LDA run on PbCdSn2Se4 (Cmme) (remark: doubtful: it includes the strain energy of another functional's geometry) finished: heat of formation = -0.48 eV atom⁻¹